Calculated properties

rev-vdW-DF2//r2SCAN+rVV10 run on CF3COOH on clean monoclinic HfO2(-111), coverage 0.76 per nm², reacted: split into C2O2F3 (on Hf) and H (on O), 1 O-H bond opened (remark: not checked against measurements; other products may be lower) finished: energy of reactive adsorption from the gas phase, negative for exothermic adsorption = -2.70 eV
rev-vdW-DF2 run on reaction CH4* → CH3* + H* on Al-terminated γ-TiAl(110) precovered with 4.4 Al(CH3) per nm², 1.37 nm² cell (remark: not checked against measurements) finished: reaction energy at infinite separation of the adsorbed species = 0.58 eV
r2SCAN+rVV10 on r2SCAN geometries run on Ni atom dissolved interstitially in amorphous SrTiO3, mean over cells' lowest sites (remark: not checked against measurements; a learned potential made the glass) finished: (+3/+2) triple donor level above the valence band = 0.52 eV, (+2/+1) double donor level above the valence band = 2.19 eV, (+1/0) donor level above the valence band = 2.83 eV
DFT (LDA) run on Co at the Σ7 (321) symmetric tilt boundary with a [-111] tilt axis in fcc iridium, substituting for Ir, 1.21 solute atoms per nm² finished: moment on the Co solute atom = 1.09 μ_B
r2SCAN+rVV10 run on bare AlN(10-10), N atom (in C8H24N4Ta; bonded to 2 C and Ta; one of 2 alike) of reacted Ta(NMe2)5 (split into C8H24N4Ta (on Al and N) and C2H6N (on Al)), coverage 0.59 per nm² (remark: other products may be lower) finished: smallest bonded N–C distance = 1.45 Å, distance from N to its farthest bonded C neighbor = 1.46 Å, N-Ta bond distance = 1.96 Å, height h above the top non-H atom of the adsorbate-free slab = 3.5 Å
PBEsol + harmonic transition-state theory on rescaled r2SCAN geometries and vibrations run on titanium monosilicide (No. 62), interstitial I (I_i) diffusion, at rest I takes a site of Si and pushes that atom out, in the fastest direction, along [100], under 1 bar of I2, as if the solution stayed dilute and no compound formed (remark: not checked against measurements; the lowest interstitial has a host atom off its site, which may take a high barrier to reach; in the undisturbed crystal it would dissolve less, bind to vacancies much more strongly and perhaps move faster; the small cell strains the interstitial, raising its energy; the small cell strains the saddle, raising its energy; one saddle of the network is mostly a move of host atoms, with an assumed prefactor) finished: log10 permeability in atoms/(m·s) at 100 °C = -110.8, log10 permeability in atoms/(m·s) at 400 °C = -53.6, log10 permeability in atoms/(m·s) at 800 °C = -27.0
HSE06 ΔSCF run on amorphous HfO2 on amorphous InGa3Zn2O8, Ga atom (bonded to 3 O at 1.80 to 1.95 Å and 1 N at 1.92 Å; bonded to the added N; 1.9 Å into the amorphous InGa3Zn2O8 from the interface) at an O vacancy with 2 N in place of 2 O beside it (charge +6; 0.5 Å into the amorphous InGa3Zn2O8 from the interface) in a stack (remark: atoms' shifts narrowly missed their lab check; one small model of the interface; includes a wider rearrangement of the stack; an unsure alignment; atoms move off their sites; the defect has rebonded away from its first site) finished: ΔBE (Ga 2p, same atom, with defect minus without) = 1.32 eV
binary-encounter-Bethe (BEB) theory on Hartree-Fock orbitals with an ωB97M-V threshold run on gaseous Co(vtms)(CO)2(NO), name: dicarbonyl(nitrosyl)(vinyltrimethylsilane)cobalt (remark: not checked against measurements; its ionization threshold is unsure; spin-contaminated) finished: total electron ionization cross section at 50 eV = 22.7 Å², total electron ionization cross section at 70 eV = 25.1 Å², total electron ionization cross section at 100 eV = 25.3 Å², total electron ionization cross section at 200 eV = 21.3 Å², total electron ionization cross section at 500 eV = 13.2 Å², total electron ionization cross section at 1000 eV = 8.16 Å²
hybrid DFT (HSE06) run on hexagonal La2O3 (P-3m1), Hf on La's site next to a vacancy of La, charge -1, spin 1/2, about C1 symmetry, nucleus: O with 1 O at 2.20 Å and 5 La at 2.50 to 2.86 Å, with the most spin (remark: this charge is never the stable one; not fully relaxed) finished: PAW-sphere p spin population of the atom = 0.448 electrons
a mean-field microkinetic model on RPBE//rev-vdW-DF2 (worse than guessing on published processes) run on thermal ALD of Pt on Pt(111) from Pt(MeCp)(CH3)3, then O2, then NH3, doses: 10 Pa for 2 s then 100 Pa for 10 s then 100 Pa for 10 s, with 5 s purges (remark: this model missed its lab check; the model has no sink for the precursor's carbon, so any that stays limits growth; etching; that may be false, as this functional puts deposition too far uphill) finished: net Pt gain per ALD cycle at a substrate temperature of 300 °C = -0.22 atoms/nm²
DFT (r2SCAN) run on 4H-SiC (P63mc), S on C's site next to interstitial C, 4H polytype, charge +1, C1 symmetry, local vibrational mode: the highest of 2 found about its light atoms, mainly a stretch of C-C finished: harmonic vibrational frequency = 1398 cm^-1, harmonic LVM frequency (defect carbon as ¹³C instead of ¹²C) = 1365 cm^-1, harmonic vibrational frequency with carbon-13 substituted for carbon-12 at a neighboring site 1.42 Å from the defect's carbon atom = 1381 cm^-1
transition-state theory on HSE06-D3(BJ)//r2SCAN+rVV10 run on α-cristobalite SiO2(101) surface with 4.9 single silanol groups/nm², reaction O-H* + ZnMe2 → O-ZnMe* + CH4 (first ligand exchange), 1.63 nm² cell (remark: r2SCAN+rVV10 missed its lab check on barriers) finished: lg(k/s⁻¹) for passage over the barrier from the adsorbed state at 300 °C = 7.5, lg(k/s⁻¹) for passage over the barrier from the adsorbed state at 400 °C = 8.2
RPBE on r2SCAN geometries run on Mo3Al (No. 223), vacancy-mediated migration of W, on Mo's site, paired with a vacancy of Mo (remark: not checked against measurements) finished: binding energy of the solute–vacancy pair (positive values mean binding) = 0.01 eV
r2SCAN+rVV10 run on Pbcn-phase Hf0.5Zr0.5O2 supercell with substitutional doping of 6.25 La per 100 cations and 3.12 Cl per 100 anions, stress-free, one quasi-random Hf15Zr15La2O62Cl2 cell finished: effective coordination number (ECN) of La = 6.8, average bond length lav of La = 2.436 Å, effective coordination number (ECN) of Hf = 5.9, average bond length lav of Hf = 2.103 Å, effective coordination number (ECN) of Zr = 5.6, average bond length lav of Zr = 2.096 Å
DFT (r2SCAN) run on rutile stannic oxide (No. 136), Fe in an interstitial position (Fe_i), charge +2, 4 unpaired electrons finished: separation between the iron atom and each of its 2 nearest oxygen atoms = 1.90 Å, harmonic iron–oxygen stretch constant for the 2 closest oxygen atoms = 12.7 eV/Å², distance from Fe to each of its 3rd to 6th closest O neighbors = 2.21 Å, spring constant for stretching between iron and the 3rd to 6th closest oxygen atoms = 2.1 eV/Å², separation between the iron atom and each of its 2 nearest tin atoms = 2.64 Å, harmonic iron–tin stretch constant for the 2 closest tin atoms = 6.1 eV/Å²
ωB97X-D3(BJ) run on homogeneous gas reaction OsO4 + HF → OsO3(OH)F (addition route) finished: interatomic distance of the former H–F bond in the product = 1.94 Å, MBO of the broken H–F bond in the product = 0.03, r_Os–F (new bond, product geometry) = 1.95 Å, Mayer bond index for the Os-F bond formed in the product = 0.70, r_H–O (new bond, product geometry) = 0.97 Å, Mayer bond index for the H-O bond formed in the product = 0.94